DFT results

MnGe in P2_13, (001) facet, d_slab = 4.8 Å; DFT (PBE); density of states within about 0.2 eV of the Fermi level: 0.769 states/eV per atom; spin polarisation near the Fermi level: -14.49 %; largest spin moment on one atom: 2.741 μB
MgSiN2 in R-3m, (11-20) surface, 7.1 Å film; DFT (PBE) (remark: doubtful: it includes the strain energy of another functional's geometry); surface energy: 2.34 J/m²